Simulation summary

## WMoO6 (P4mm), -0.8% uniaxial strain along [100]
GGA-PBE results
frequency of the lowest Γ-point optical mode (negative values denote imaginary frequencies): -357.5 cm⁻¹

## LuYNi2In (Amm2), +1% biaxial strain in the (100) plane
MACE-MPA-0 (machine-learned potential) results
total energy per atom referenced to zero strain: 1.399 meV atom⁻¹
average in-plane stress (σxx + σyy)/2 (tensile > 0): 1.106 GPa